Calculated properties

rev-vdW-DF2 predicts that chlorine interstitial in the subsurface region of Pt(111) (Cl areal density 2.1 nm⁻², energetically preferred site between 2.15 and 4.3 Å deep) (remark: this method missed its lab check on pure metals; a host atom moved far off its site) has an absorption energy (Cl taken from gaseous HCl minus ½ H2, negative if exothermic) of 4.38 eV and an energy relative to Cl on the surface of 4.98 eV. BEEF-vdW on rescaled rev-vdW-DF2 geometries predicts that sulfur interstitial in the subsurface region of CoSi2(111) (Si-terminated) (S areal density 2.0 nm⁻², energetically preferred site between 2.58 and 5.16 Å deep) (remark: the same calculation in rev-vdW-DF2 missed its lab check on pure metals; the thin clean slab is slightly more stable with its upper planes slid; metastable, as a structure with a displaced host atom lies over 1 eV lower) has an absorption energy (S taken from gaseous H2S minus H2, negative if exothermic) of 3.26 eV and an energy relative to S on the surface of 4.25 eV.